We ran hybrid DFT (HSE06) on neutral interstitial O (O_i) in Y3PO3 [P-1, #2] (28-atom cell, from the pure elements) (remark: doubtful: it includes the strain energy of another functional's geometry) and found that its E_f is -2.81 eV. When neutral interstitial Zr (Zr_i) in VZrSi2O7 [C2, #5] (33-atom cell, from the pure elements) is calculated with DFT (r2SCAN), the E_f is 4.04 eV. We ran DFT (r2SCAN) on a neutral vacant C site (Va_C) (site 2 of 2) in Zr5C4N [Immm, #71] (30-atom cell, from the pure elements) and found that its E_f is 1.60 eV. We ran BEEF-vdW on a neutral Ca-on-Ba antisite (next to 2 Ba, 8 Ca and 4 Sr) in Ba5Sr2Ca5 [C2/m] (36-atom cell, from the pure elements) (remark: doubtful: it includes the strain energy of another functional's geometry) and found that its E_f is 0.15 eV. When a neutral Sb antisite on the Ga site (Sb_Ga) in Al5GaAs3Sb3 [Pm, #6] (48-atom cell, from the pure elements) is calculated with PET-OMat-S (machine-learned potential), the E_f is 1.60 eV. We ran AM05 on a neutral vacant Ru site (Va_Ru) in RuTi2 [P4/mmm, #123] (24-atom cell, Ti-rich) (remark: doubtful: it includes the strain energy of another functional's geometry) and found that its E_f is 1.68 eV. We ran TPSS on a neutral P antisite on the Al site (P_Al) (next to 4 P) in Al5NP4 [I-4, #82] (30-atom cell, from the pure elements) (remark: doubtful: it includes the strain energy of another functional's geometry) and found that its E_f is 3.10 eV. When a neutral B interstitial in Hf4CuGa [P4/mcc] (24-atom cell, from the pure elements) is calculated with DFT (r2SCAN), the E_f is 0.10 eV. When a neutral vacant Ge site (Va_Ge) (site 2 of 2) in La8Ge5Te [I-4, #82] (28-atom cell, from the pure elements) is calculated with DFT (PBEsol), the E_f is 2.74 eV. When a neutral Ti antisite on the Hf site (Ti_Hf) in Ti3ZrHfN5 [I4mm, #107] (50-atom cell, from the pure elements) is calculated with hybrid DFT (HSE06) (remark: doubtful: it includes the strain energy of another functional's geometry), the E_f is -0.03 eV. We ran SevenNet-0 (machine-learned potential) on a neutral vacant Pt site (Va_Pt) in Al3PtY4 [Pmm2, #25] (32-atom cell, from the pure elements) and found that its E_f is 3.05 eV. When a neutral Sn-on-Zn antisite in RuZnSn4 [I4/mcm] (24-atom cell, from the pure elements) is calculated with r2SCAN+SOC (remark: doubtful: it includes the strain energy of another functional's geometry), the E_f is 1.70 eV.